ordered Sn0.25Si0.5Ge0.25 (No. 156) | PW91 | density of states within about 0.4 eV of the Fermi level: 0.066 states/eV per atom
TiMoGeSi3 (No. 5) | PET-OMat-S (machine-learned potential) (remark: without LO-TO splitting) | highest zone-center phonon: 413 cm⁻¹
vacancy-ordered double perovskite Cs2ZrI6(111) surface, 20.0-Å-thick slab | TPSS | calculated smallest direct gap: 1.982 eV
TiSn2SSe5 (Cm) | PBE+D3(BJ) | lattice constant a: 13.31 Å | lattice constant b: 3.695 Å | lattice constant c: 8.868 Å | density: 5.562 g/cm³ | mean distance to the nearest neighbour: 2.601 Å | β of the conventional cell: 102.8 °